Computed values

With r²SCAN+rVV10 shifted to the HSE06 gap, we obtain for RhTeCl (space group C2/m) a theoretical onset energy in excess of the band gap Eg of 0.18 eV, a direct-transition absorption onset at α = 10 × 10⁴ cm⁻¹ of 2.20 eV, a direct absorption coefficient at 589 nm of 7.8 per μm and a maximum theoretical PV efficiency for a 0.5-micrometer-thick absorber (direct absorption only) of 24.4 %.
With r²SCAN + SOC, we obtain for LiTlSe2 (space group I-42d) a split-off energy Δso of 0.38 eV, a SOC-induced valence-band spin splitting of 0.00 meV, a valence-band spin-splitting strength αv of 0.06 eV Å, a conduction band spin-splitting energy of 0.00 meV and a spin-splitting coefficient αCB of 0.10 eV Å.
Calculations on Mg2ZnAs2 (space group Ibam) with DFT-HSE06 yield a theoretical energy band gap of 0.31 eV.
With r²SCAN+U, we obtain for Co2P5O16 (space group P2/c) an electron DOS mass mde of 7.0 m_e, a Nc at room temperature of 4.7e+20 cm^-3, a ΔE to next CB (same spin) of 0.00 eV, an exchange splitting between the conduction band minima of the two spin channels of 2.42 eV, a hole effective mass mh* of 4.1 m_e and a valence band DOS mass of 4.9 m_e.
Calculations on YbMn2O5 (space group Pbam) with r²SCAN+U yield an E_hull of 0.0 meV/atom, a density of 7.03 g/cm^3 and an E_form (SOC) of -2.530 eV/atom. Experiment gives it a density of 6.94 g/cm³ (X-ray).
Calculations on Sc2BrCl2 (space group C2/m) with DFT-HSE06 yield a theoretical smallest valence-to-conduction band separation at the same k-point of 1.23 eV and a theoretical SOC-corrected band gap of 1.13 eV.
Calculations on C14H16O2 (space group P-1) with r²SCAN+rVV10 yield a valence-band hole effective mass at an angle of 7° to a of 3.7 m_e and an effective hole mass at 19 degrees from the direction perpendicular to the a–c plane of 21 m_e.
With DFT-r2SCAN, we obtain for Th8In (space group I4/mmm) a reflectance at a wavelength of 450 nm of 78 %, a reflectance at a wavelength of 550 nm of 77 %, a reflectance at a wavelength of 633 nm of 77 % and a reflectance at a wavelength of 650 nm of 77 %.
Calculations on Y6MgZn2 (space group Immm) with DFT-r2SCAN yield a formation energy per atom of -0.17 eV/atom.
With DFT-r2SCAN, we obtain for ZrTa2C2 (space group Immm) (remark: metallic, and in good metals electrons carry most of the heat) a κel at room temperature from the Wiedemann–Franz relation of 42 W/m-K, a Pugh's ratio B/G of 1.53, a longitudinal sound velocity vL of 6.00 km s⁻¹, a transverse acoustic velocity of 3.55 km s⁻¹, an average acoustic velocity of 3.93 km s⁻¹, a characteristic Debye temperature Θ of 486 K and a κL,min of 1.3 W/m-K.
With r²SCAN+U, we obtain for BaLa3Ni2O8 (space group Amm2) an electron effective mass along b of 0.17 m_e and an electron effective mass along a of 2.7 m_e.
With DFT-r2SCAN, we obtain for Sn2OClF (space group Cmme) an occupation n_3p per Cl atom of 5.5, a Cl 3p-band center vs. VBM (occupied states) of -2.46 eV, an occupation n_2p per F atom of 5.6 and a F 2p-band center vs. VBM (occupied states) of -4.96 eV.
Calculations on PbAlIO6 (space group P312) with DFT-r2SCAN yield a hole effective mass in the ab plane of 1.0 m_e and a mh* (∥ c) of 0.44 m_e.
Calculations on CuZn2MnSe4 (space group I-42m) with DFT-r2SCAN yield a shear modulus of 18.9 GPa, an elastic modulus of 51.4 GPa, a Poisson coefficient of 0.36, a density of 5.21 g/cm^3, a bulk modulus under hydrostatic loading of 62.7 GPa and an elastic anisotropy index Aᵁ of 1.1.
With DFT-r2SCAN, we obtain for Rb3Pb2PaO6 (space group P-3m1) a theoretical lowest direct bandgap including spin-orbit interaction of 3.08 eV.
Calculations on CdCN3H6I3 (space group Cc) with r²SCAN+rVV10 yield an occupation n_1s per H atom of 0.5, a H 1s-band center vs. VBM (occupied states) of -8.27 eV, an occupation n_5p per I atom of 5.6 and an I 5p-band center vs. VBM (occupied states) of -1.05 eV.
With DFT-r2SCAN, we obtain for Pt2RhSi (space group Fmmm) an occupation n_5d per Pt atom of 8.9, an occupied Pt 5d band center relative to the Fermi level of -3.93 eV, an occupation n_4d per Rh atom of 8.3, an occupied Rh 4d band center relative to the Fermi level of -3.02 eV, an occupation n_3p per Si atom of 2.6 and an occupied Si 3p band center relative to the Fermi level of -5.43 eV.
With DFT-r2SCAN, we obtain for Ti6MnGa2 (space group P-62m) an elastic constant C11 of 170 GPa, an elastic constant C12 of 65.7 GPa, an elastic constant C13 of 65.3 GPa, an elastic constant C33 of 154 GPa and an elastic constant C44 of 70.0 GPa.
With DFT-r2SCAN, we obtain for HfFe3Co8Ga4 (space group R-3m) a V/N of 11.9 Å³/atom.
With DFT-r2SCAN, we obtain for Zr2CrNiIr2Al2 (space group P-4m2) an interband imaginary permittivity ε″ at 3 eV of 17 and an interband imaginary permittivity ε″ at 5 eV of 13.
With DFT-r2SCAN, we obtain for HfPd14Cu (space group P4/mmm) a mean net atomic charge of Hf from Bader analysis of 1.87 e, a mean net atomic charge of Pd from Bader analysis of -0.16 e and a mean net atomic charge of Cu from Bader analysis of 0.32 e.
With DFT-r2SCAN, we obtain for half-Heusler HfCoSb a bulk modulus B of 153 GPa.
Calculations on YNi2Cu4 (space group I4/mmm) with DFT-r2SCAN yield an interband imaginary permittivity ε″ at 3 eV of 13 and an interband imaginary permittivity ε″ at 5 eV of 6.4.
Calculations on MgV5O12 (space group P1) with r²SCAN+U shifted to the HSE06 gap yield a refractive index at 589 nm for light polarized at 23° to b of 2.23, a n (λ = 589 nm, E at 21° to a) of 2.60 and a n (λ = 589 nm, E at 7° to c) of 2.63.
Calculations on Rh2GaB2 (space group I4/mmm) with DFT-r2SCAN yield an average interband dielectric loss factor ε″ over the 800–2500 nm band of 23.
Calculations on NiPt8Cu2 (space group C2/m) with DFT-r2SCAN yield a V/N of 14.3 Å³/atom.
Calculations on kesterite Ag2ZnGeS4 (space group I-4) with DFT-r2SCAN yield an electron DOS mass mde of 0.19 m_e, a Nc at room temperature of 2.1e+18 cm^-3, an energy separation to the next conduction band of 1.50 eV, a hole effective mass mh* of 1.1 m_e, a valence band DOS mass of 1.6 m_e and an effective density of states for holes at room temperature of 4.9e+19 cm^-3.
With DFT-r2SCAN, we obtain for SrPt4Tl (space group F-43m) a density of electronic states at εF of 0.29 per eV per atom.
Calculations on fergusonite TbNbO4 with DFT-HSE06 (remark: 4f levels left out) yield a theoretical smallest valence-to-conduction band separation at the same k-point of 5.37 eV.
Calculations on C4H4CdCl2N6 (space group C2/c) with r²SCAN+rVV10 yield an electron effective mass along b of 4.4 m_e, an effective electron mass at 11° to the [101] direction of 5.9 m_e and an effective electron mass at 14° to the [10−1] direction of 16 m_e.
Calculations on CrPd14Te (space group P4/mmm) with DFT-r2SCAN yield an ωp of 3.17 eV, a r.m.s. Fermi speed of 2.28 ×10⁵ m/s, a ρ0 × λ of 12.6 ×10⁻¹⁶ Ω m², an ωp,min of 3.05 eV, a ħω_p (max) of 3.23 eV and a best-axis ρλ of 12.3 ×10⁻¹⁶ Ω m².
Calculations on Tl3Bi2MnTe6 (space group C2/m) with r²SCAN+rVV10 yield a formation energy per atom of -0.35 eV/atom.